First-principles data

formula; case; theory; remark; potential energy with respect to the substrate at rest and the projectile at infinite separation [eV]
bare Pt(111); one impact of a neutral 6.8 eV Xe atom, incident at 45° from the normal, on a line that passes 0.70 Å from Pt at the top and 1.57 Å from Pt at the top, slab at 0 K, at the moment of the greatest force on the projectile; RPBE on r²SCAN geometries; "not checked against measurements; one trajectory, not a mean"; 4.27